DFT results

We ran scalar-relativistic LDA on an isolated pair of neutral Ba and Pt atoms (lowest electronic state found, relative to the separate atoms) (remark: not checked against measurements) and found that its interatomic potential energy U(r) at r = 0.9 Å is 537.5 eV, its interatomic potential energy U(r) at r = 1 Å is 332.3 eV and its interatomic potential energy U(r) at r = 1.1 Å is 205.9 eV.
When an isolated pair of neutral Cl and Ga atoms (lowest electronic state found, relative to the separate atoms) is calculated with scalar-relativistic r2SCAN (remark: not checked against measurements), the interatomic potential energy U(r) at r = 1.1 Å is 50.10 eV, the interatomic potential energy U(r) at r = 1.2 Å is 31.50 eV, the interatomic potential energy U(r) at r = 1.3 Å is 18.81 eV, the interatomic potential energy U(r) at r = 1.4 Å is 10.24 eV, the interatomic potential energy U(r) at r = 1.5 Å is 4.531 eV and the interatomic potential energy U(r) at r = 1.6 Å is 0.790 eV.
We ran scalar-relativistic LDA on a two-atom system of uncharged Ga and Bi in free space (lowest electronic state found, relative to the separate atoms) (remark: not checked against measurements; lacks spin-orbit coupling, which matters here) and found that its interatomic potential energy U(r) at r = 1.1 Å is 130.9 eV, its interatomic potential energy U(r) at r = 1.2 Å is 81.96 eV, its interatomic potential energy U(r) at r = 1.3 Å is 51.67 eV, its interatomic potential energy U(r) at r = 1.4 Å is 32.52 eV, its interatomic potential energy U(r) at r = 1.5 Å is 20.20 eV and its interatomic potential energy U(r) at r = 1.6 Å is 12.17 eV.
We ran scalar-relativistic MP2 on a two-atom system of uncharged Cu and Tc in free space (lowest electronic state found, relative to the separate atoms) (remark: not checked against measurements) and found that its interatomic potential energy U(r) at r = 0.3 Å is 7976.0 eV, its interatomic potential energy U(r) at r = 0.35 Å is 5363.9 eV, its interatomic potential energy U(r) at r = 0.4 Å is 3716.1 eV, its interatomic potential energy U(r) at r = 0.45 Å is 2651.5 eV, its interatomic potential energy U(r) at r = 0.5 Å is 1949.9 eV and its interatomic potential energy U(r) at r = 0.6 Å is 1038.8 eV.
We ran scalar-relativistic r2SCAN on a two-atom system of uncharged Zn and Ta in free space (lowest electronic state found, relative to the separate atoms) (remark: not checked against measurements; lacks spin-orbit coupling, which matters here) and found that its interatomic potential energy U(r) at r = 1.6 Å is 11.38 eV, its interatomic potential energy U(r) at r = 1.8 Å is 4.762 eV, its interatomic potential energy U(r) at r = 2 Å is 1.673 eV, its interatomic potential energy U(r) at r = 2.2 Å is 0.172 eV, its interatomic potential energy U(r) at r = 2.4 Å is -0.432 eV and its interatomic potential energy U(r) at r = 2.6 Å is -0.581 eV.
When a two-atom system of uncharged Ni and Hg in free space (lowest electronic state found, relative to the separate atoms) is calculated with scalar-relativistic MP2 (remark: not checked against measurements), the interatomic potential energy U(r) at r = 1.4 Å is 30.00 eV, the interatomic potential energy U(r) at r = 1.5 Å is 18.87 eV, the interatomic potential energy U(r) at r = 1.6 Å is 11.97 eV, the interatomic potential energy U(r) at r = 2 Å is 1.326 eV and the interatomic potential energy U(r) at r = 2.4 Å is -0.349 eV.
When a two-atom system of uncharged Na and Tl in free space (lowest electronic state found, relative to the separate atoms) is calculated with scalar-relativistic Hartree-Fock (remark: not checked against measurements; lacks spin-orbit coupling, which matters here), the interatomic potential energy U(r) at r = 1.5 Å is 16.17 eV, the interatomic potential energy U(r) at r = 1.6 Å is 11.42 eV, the interatomic potential energy U(r) at r = 1.8 Å is 5.959 eV, the interatomic potential energy U(r) at r = 2 Å is 3.209 eV, the interatomic potential energy U(r) at r = 2.2 Å is 1.639 eV and the interatomic potential energy U(r) at r = 2.4 Å is 0.766 eV.
When an isolated pair of neutral He and S atoms (lowest electronic state found, relative to the separate atoms) is calculated with scalar-relativistic ωB97M-V (remark: not checked against measurements), the interatomic potential energy U(r) at r = 0.6 Å is 63.55 eV, the interatomic potential energy U(r) at r = 0.7 Å is 35.50 eV, the interatomic potential energy U(r) at r = 0.8 Å is 20.03 eV, the interatomic potential energy U(r) at r = 0.9 Å is 11.50 eV, the interatomic potential energy U(r) at r = 1 Å is 6.806 eV and the interatomic potential energy U(r) at r = 1.1 Å is 4.248 eV.
When a two-atom system of uncharged Cl and Se in free space (lowest electronic state found, relative to the separate atoms) is calculated with scalar-relativistic CCSD(T) (remark: not checked against measurements), the interatomic potential energy U(r) at r = 0.9 Å is 158.2 eV, the interatomic potential energy U(r) at r = 1 Å is 104.8 eV, the interatomic potential energy U(r) at r = 1.1 Å is 68.15 eV, the interatomic potential energy U(r) at r = 1.2 Å is 43.08 eV, the interatomic potential energy U(r) at r = 1.3 Å is 26.32 eV and the interatomic potential energy U(r) at r = 1.4 Å is 15.31 eV.
We ran scalar-relativistic r2SCAN on a two-atom system of uncharged C and Sc in free space (lowest electronic state found, relative to the separate atoms) (remark: not checked against measurements) and found that its interatomic potential energy U(r) at r = 1.4 Å is -1.285 eV and its interatomic potential energy U(r) at r = 1.5 Å is -2.581 eV.
When a two-atom system of uncharged Cl and Nb in free space (lowest electronic state found, relative to the separate atoms) is calculated with scalar-relativistic ωB97M-V (remark: not checked against measurements), the interatomic potential energy U(r) at r = 0.6 Å is 742.9 eV, the interatomic potential energy U(r) at r = 0.7 Å is 460.4 eV, the interatomic potential energy U(r) at r = 0.8 Å is 293.1 eV, the interatomic potential energy U(r) at r = 0.9 Å is 186.7 eV, the interatomic potential energy U(r) at r = 1 Å is 118.5 eV and the interatomic potential energy U(r) at r = 1.1 Å is 76.59 eV.
When a two-atom system of uncharged Sr and Os in free space (lowest electronic state found, relative to the separate atoms) is calculated with scalar-relativistic r2SCAN (remark: not checked against measurements), the interatomic potential energy U(r) at r = 0.35 Å is 9774.7 eV, the interatomic potential energy U(r) at r = 0.4 Å is 6722.1 eV, the interatomic potential energy U(r) at r = 0.45 Å is 4729.6 eV, the interatomic potential energy U(r) at r = 0.5 Å is 3351.3 eV, the interatomic potential energy U(r) at r = 0.6 Å is 1769.7 eV and the interatomic potential energy U(r) at r = 0.7 Å is 1013.4 eV.
When a two-atom system of uncharged Se and Ba in free space (lowest electronic state found, relative to the separate atoms) is calculated with scalar-relativistic PBE0 (remark: not checked against measurements), the interatomic potential energy U(r) at r = 1.3 Å is 73.48 eV, the interatomic potential energy U(r) at r = 1.4 Å is 50.03 eV, the interatomic potential energy U(r) at r = 1.5 Å is 33.61 eV, the interatomic potential energy U(r) at r = 1.6 Å is 22.16 eV, the interatomic potential energy U(r) at r = 1.8 Å is 8.457 eV and the interatomic potential energy U(r) at r = 2 Å is 1.395 eV.
When a two-atom system of uncharged I and W in free space (lowest electronic state found, relative to the separate atoms) is calculated with scalar-relativistic LDA (remark: not checked against measurements; lacks spin-orbit coupling, which matters here), the interatomic potential energy U(r) at r = 1.2 Å is 129.7 eV, the interatomic potential energy U(r) at r = 1.3 Å is 85.96 eV, the interatomic potential energy U(r) at r = 1.4 Å is 57.06 eV, the interatomic potential energy U(r) at r = 1.5 Å is 36.69 eV, the interatomic potential energy U(r) at r = 1.6 Å is 23.11 eV and the interatomic potential energy U(r) at r = 1.8 Å is 7.447 eV.
We ran scalar-relativistic PBE0 on a two-atom system of uncharged C and Ir in free space (lowest electronic state found, relative to the separate atoms) (remark: not checked against measurements) and found that its interatomic potential energy U(r) at r = 0.5 Å is 705.2 eV, its interatomic potential energy U(r) at r = 0.6 Å is 391.7 eV and its interatomic potential energy U(r) at r = 0.7 Å is 220.2 eV.
When a two-atom system of uncharged B and C in free space (lowest electronic state found, relative to the separate atoms) is calculated with scalar-relativistic ωB97M-V (remark: not checked against measurements), the interatomic potential energy U(r) at r = 0.6 Å is 59.06 eV, the interatomic potential energy U(r) at r = 0.7 Å is 36.02 eV, the interatomic potential energy U(r) at r = 0.8 Å is 20.13 eV, the interatomic potential energy U(r) at r = 0.9 Å is 9.640 eV, the interatomic potential energy U(r) at r = 1 Å is 3.452 eV and the interatomic potential energy U(r) at r = 1.1 Å is -0.474 eV.